Formula; Symmetry; Method; Result
La6PtN4; Cmcm; r2SCAN; "mean Bader basin volume (La) 22.1 Å³; mean Bader basin volume (Pt) 33.7 Å³; mean Bader basin volume (N) 16.8 Å³"
orthorhombic SrNp2F11; Ibam, orthorhombic; r2SCAN+U; "states at the Fermi level per eV per atom of its element (Sr 4d) 0.014; states at the Fermi level per eV per atom of its element (Np 6d) 0.012; states at the Fermi level per eV per atom of its element (Np 5f) 2.40; states at the Fermi level per eV per atom of its element (F 2p) 0.077"
monoclinic C5H11NO; P2_1/c, monoclinic; r2SCAN+rVV10; "electron density of states mass 18 m_e; effective density of conduction states at 300 K 2e+21 per cm³; distance to the next conduction band 0.00 eV; hole mass 31 m_e; hole density of states mass 18 m_e; effective density of valence states at 300 K 2e+21 per cm³"
monoclinic Tl2ZnBr3Cl; P2_1/m, monoclinic; r2SCAN+rVV10; "mean Bader basin volume (Tl) 31.8 Å³; mean Bader basin volume (Zn) 12.8 Å³; mean Bader basin volume (Br) 35.4 Å³; mean Bader basin volume (Cl) 33.8 Å³"
trigonal LaZrNi2As2; P-3m1, trigonal; r2SCAN; "electrons per atom (filled shells, Ni 3d) 8.9; band centre from the Fermi level (filled shells, Ni 3d) -2.08 eV; electrons per atom (filled shells, As 4s) 1.5; band centre from the Fermi level (filled shells, As 4s) -11.80 eV; electrons per atom (filled shells, As 4p) 3.8; band centre from the Fermi level (filled shells, As 4p) -3.97 eV"
monoclinic Sr2LuPaO6; P2_1/c, monoclinic; r2SCAN; "energy above hull 0.0 meV/atom; cohesive energy 6.78 eV/atom; density 7.38 g/cm³; formation energy with spin-orbit coupling -3.659 eV/atom"
rhombohedral Li3Tm3ZrSe8; R-3m, rhombohedral; r2SCAN; electron effective mass 0.73 electron masses
triclinic KCo2PdBr8; P-1, triclinic; r2SCAN+U+rVV10; electron effective mass 8.10 electron masses
Rb3La3NpS8; R-3m; r2SCAN+rVV10 shifted to the HSE06 gap; "refractive index at 589 nm (across c) 2.11; refractive index at 589 nm (along c) 1.97"
rhombohedral SrNb2V2O11; R-3m, rhombohedral; r2SCAN; "electron mass (in the ab plane) 0.90 m_e; electron mass (along c) 2.7 m_e"
Co2HfIn; Fm-3m; r2SCAN; "interband ε2 (3 eV) 14; interband ε2 (5 eV) 10"
trigonal TiPt3Al2; P-3m1, trigonal; r2SCAN; states at the Fermi level 0.52 per eV per atom